r2SCAN predicts that amorphous Si57Ca22Al21 oxynitride with 21% N (remark: a learned potential made the glass) has a zero-frequency dielectric constant of 8.13.

r2SCAN gives glassy Nb12.8Ti7.8Te10.6O68.8 (remark: a learned potential made the glass) a zero-frequency dielectric constant of 23.0.

HSE06 gives glassy Al19.9Si13.9La6O47.6N12.7 (remark: a learned potential made the glass) a calculated bandgap with tail states of 4.45 eV.

r2SCAN with HSE06's shift predicts that glassy In24.4Al15.6O60 (remark: a learned potential made the glass) has a n at 633 nm of 1.941.